Simulation summary

formula	symmetry	case	functional	remark	surface energy [J/m²]
BNi3(121) surface	Pnma, No. 62	no spin	r2SCAN+rVV10	-	3.0
La3Mg2(110) surface	I4/mmm, No. 139	-	r2SCAN+rVV10	-	0.9
Mn2Ta(11-20) surface	P6_3/mmc, No. 194	-	r²SCAN	-	2.5
AgF48In8P7(100) surface	P1, No. 1	-	r²SCAN	-	0.1
CaGe2(10-12) surface	P6_3mc, No. 186	-	r²SCAN	-	0.9
AsSe2	C2	(111) surface	r2SCAN+rVV10	may be polar	0.4
γ-brass Ag5Cd8(100) surface	-	-	r²SCAN	-	0.8
AgCu2SbSe4	I-42m	(112) surface	r²SCAN	-	0.3
Tm2SnTe	I41/amd	(100) surface	r²SCAN	-	0.6
Ti8W2Ir	C2/m	(51-1) surface	r²SCAN	-	2.3
Ga3N3OZn(1-20) surface	P1, No. 1	-	r2SCAN+rVV10	-	1.8
Cu3Ga2Pd3(111) surface	Pmmm, No. 47	-	r²SCAN	-	1.5